Simulation summary

formula, symmetry, case, functional, B_0 [GPa], expt.
CoLi5SeO2, P4/mmm, -, MACE-MPA-0 (machine-learned potential), 52, -
trigonal selenium, -, -, r2SCAN+D3(BJ), 19, bulk modulus = 8.3 GPa (298 K)
InZnBa, P63/mmc, -, PET-OMAD-S (machine-learned potential), 32, -
C6H12N2S4, P-1, -, rVV10, 19, -
PtNb, Pnma, -, r2SCAN, 235, -
BiAlCl6, R-3, -, vdW-DF-cx, 37, -
Pt2PdFe3, P3m1, -, SevenNet-l3i5 (machine-learned potential), 127, -
CdPt6Sc, P4/mmm, -, PBEsol, 225, -
La4Ge2SSe, Cmmm, -, PET-OMAD-S (machine-learned potential), 64, -
FeSrBaSbO6, F-43m, -, SevenNet-0 (machine-learned potential), 142, -
WCs3O8, I-42m, -, PET-OMat-S (machine-learned potential), 23, -
SnOs2Zr, Fm-3m, -, PBEsol, 237, -
thallium hexafluoroantimonate, R-3m, initial structure: R-3m, PBEsol, 19, -
InCoPd2, P4/mmm, -, PBEsol, 166, -
rock-salt yttrium monophosphide, -, -, LDA, 98, -
Zr5S8, R-3m, -, MACE-MPA-0 (machine-learned potential), 66, -